DFT results

When Sn4S5Se3 [Cm] (-1.5% biaxial strain in the (001) plane) is calculated with PBEsol, the longest distance from Sn to its first shell of neighbours is 2.697 Å and the strain normal to the (001) plane is 0.661 %.
When orthorhombic OSn [Pmn2₁] (under 3 GPa pressure) is calculated with rVV10, the longest distance from Sn to its first shell of neighbours is 2.199 Å and the change in volume is -10.54 %.
When orthorhombic Ag₃Cu₃Sn₂ [Pmm2] (+1% biaxial strain parallel to (001)) is calculated with r2SCAN, the longest distance from Sn to its first shell of neighbours is 3.056 Å and the strain normal to the (001) plane is -1.258 %.
We ran PBE on orthorhombic BaO₆PbSn₂ [Pmm2] (under 16 GPa pressure) and found that its longest distance from Sn to its first shell of neighbours is 2.038 Å and its change in volume is -9.491 %.
When Ag5NiSn2 [Pmm2] is calculated with LDA, the longest distance from Sn to its first shell of neighbours is 3.012 Å.
We ran LDA on monoclinic Ge₂O₈SiSn [C2/m] (-1.5% biaxial strain parallel to (001)) and found that its longest distance from Sn to its first shell of neighbours is 2.013 Å and its strain normal to the (001) plane is 1.635 %.
When monoclinic ordered Si₀.₅Ge₀.₁₂₅Sn₀.₃₇₅ [P2] (-3% biaxial strain parallel to (001)) is calculated with r2SCAN, the longest distance from Sn to its first shell of neighbours is 2.701 Å and the strain normal to the (001) plane is 2.448 %.
When monoclinic PtS₄Sn [P2/m] (-0.75% biaxial strain parallel to (001)) is calculated with PBE+D3(BJ), the longest distance from Sn to its first shell of neighbours is 2.575 Å and the strain normal to the (001) plane is 0.326 %.
We ran PBEsol on orthorhombic Co₃Cu₃Sn₂ [Amm2] (-3% biaxial strain parallel to (001)) and found that its longest distance from Sn to its first shell of neighbours is 2.749 Å and its strain normal to the (001) plane is 3.522 %.
When orthorhombic ordered Sn₀.₅Ge₀.₅O₂ [Cmmm] (-2% biaxial strain parallel to (001)) is calculated with PBEsol, the longest distance from Sn to its first shell of neighbours is 2.036 Å and the strain normal to the (001) plane is 1.519 %.
When monoclinic GeN₈Si₃Sn₂ [Pm] (-1% biaxial strain parallel to (001)) is calculated with PBEsol, the longest distance from Sn to its first shell of neighbours is 2.069 Å and the strain normal to the (001) plane is 0.744 %.
When orthorhombic Ag₂CuSn [Pmn2₁] (under 20 GPa pressure) is calculated with PBEsol, the longest distance from Sn to its first shell of neighbours is 2.841 Å and the change in volume is -12.09 %.
We ran PBEsol on orthorhombic PtSn₄ [Ccce] (+2% biaxial strain parallel to (001)) and found that its longest distance from Sn to its first shell of neighbours is 3.074 Å and its strain normal to the (001) plane is -1.488 %.
We ran PBE on monoclinic Ni₃SbSn₃ [Cm] (+1% biaxial strain parallel to (100)) and found that its longest distance from Sn to its first shell of neighbours is 3.025 Å and its strain normal to the (100) plane is -0.992 %.
When Mg14SnSb [Amm2] (-0.8% biaxial strain in the (001) plane) is calculated with PBEsol, the longest distance from Sn to its first shell of neighbours is 3.373 Å and the strain normal to the (001) plane is 0.493 %.
When orthorhombic O₆Pb₂SnTi [Pmm2] is calculated with PBEsol, the longest distance from Sn to its first shell of neighbours is 2.145 Å.
We ran rev-vdW-DF2 on orthorhombic ordered Sn₀.₅Ge₀.₅Se [Pmn2₁] (-2.25% biaxial strain parallel to (010)) and found that its longest distance from Sn to its first shell of neighbours is 2.800 Å and its strain normal to the (010) plane is 1.085 %.
We ran PBE on orthorhombic Al₂Sn [Immm] (under 2 GPa pressure) and found that its longest distance from Sn to its first shell of neighbours is 3.183 Å and its change in volume is -3.289 %.
We ran rVV10 on Sn2WMoS8 [Pmm2] (-1.5% biaxial strain in the (100) plane) and found that its longest distance from Sn to its first shell of neighbours is 2.798 Å and its strain normal to the (100) plane is 0.662 %.
We ran PBE on orthorhombic Ag₄In₂SbSn [Pmm2] (under 1.5 GPa pressure) and found that its longest distance from Sn to its first shell of neighbours is 3.326 Å and its change in volume is -2.489 %.
When orthorhombic CaCdPtSn [Amm2] is calculated with PBEsol, the longest distance from Sn to its first shell of neighbours is 3.501 Å.
When epsilon-Cu3Sn [Pmmn] (+1.2% biaxial strain in the (001) plane) is calculated with PBEsol, the longest distance from Sn to its first shell of neighbours is 2.760 Å and the strain normal to the (001) plane is -1.576 %.
We ran r2SCAN+D3(BJ) on triclinic CuH₁₂N₂O₆Sn [P1̄] (-3% biaxial strain parallel to (100)) and found that its longest distance from Sn to its first shell of neighbours is 2.080 Å and its strain normal to the (100) plane is 1.673 %.
When monoclinic In₆Sn [C2/m] (-0.75% biaxial strain parallel to (001)) is calculated with PBEsol, the longest distance from Sn to its first shell of neighbours is 3.427 Å and the strain normal to the (001) plane is 0.509 %.